DFT results

Within PBEsol ΔSCF on r²SCAN+rVV10 geometries, a surface Zr atom (bonded to 6 O, and to N of the adsorbate; 1.6 Å below the adsorbate-free surface's top heavy atom) beside intact adsorbed NF3 on hydroxylated monoclinic ZrO2(-111), with 4.5 bridging OH per nm² (coverage 0.75 per nm²) (remark: its lab check passed, but had no case like this; at best metastable, as a reacted form is lower; less sure for a transition metal in a compound) is found to have a Zr 3d5/2 core-level shift with respect to the substrate line of -0.21 eV.